First-principles data

We ran DFT (r2SCAN) on interstitial F at the C core of the basal 30° Shockley partial in SiC [P63mc] (4H polytype, Burgers vector 1/3⟨1-100⟩, line along ⟨11-20⟩, glide plane (0001), core structure: glide set, with its core atoms paired along the line, one defect per 12.3 Å of line) (remark: this method missed its lab check in Si) and found that its defect–dislocation interaction energy at defect charge q = -1, with attraction counted as positive is 3.63 eV and its defect–dislocation interaction energy at defect charge q = +1, with attraction counted as positive is 3.52 eV.
When substitutional Mn on the Ga site at a perfect screw dislocation in gallium arsenide [F-43m, No. 216] (Burgers vector 1/2⟨110⟩, line along ⟨110⟩, core structure: glide set, reconstructed with a double period, one defect per 16.0 Å of line) is calculated with dielectric-dependent r2SCAN hybrid on r2SCAN geometries (remark: the same calculation in r2SCAN missed its lab check in Si), the defect–dislocation interaction energy at defect charge q = -1, with attraction counted as positive is 0.50 eV.
When Cu_i at the 90° In-core Shockley partial in indium phosphide [F-43m, No. 216] (Burgers vector 1/6⟨112⟩, line along ⟨110⟩, glide plane (111), core structure: glide set, with the double-period reconstruction, one defect per 16.7 Å of line) is calculated with HSE06 on r2SCAN geometries (remark: the same calculation in r2SCAN missed its lab check in Si; includes the potential of a charged line, which depends on the cell), the dislocation binding energy for a Fermi level 0.82 eV above the valence band maximum, positive if attractive is 0.80 eV and the dislocation binding energy for a Fermi level 1.35 eV above the valence band maximum, positive if attractive is 0.80 eV.
When P substituting for Ge at the 90° Shockley partial in germanium [Fd-3m, No. 227] (Burgers vector 1/6⟨112⟩, line along ⟨110⟩, glide plane (111), core structure: glide set, with the single-period reconstruction, one defect per 16.1 Å of line) is calculated with HSE06 on r2SCAN geometries (remark: the same calculation in r2SCAN missed its lab check in Si; an electronic state is unsure), the dislocation binding energy for a Fermi level 0.04 eV above the valence band maximum, positive if attractive is 0.40 eV and the dislocation binding energy for a Fermi level 0.61 eV above the valence band maximum, positive if attractive is 0.89 eV.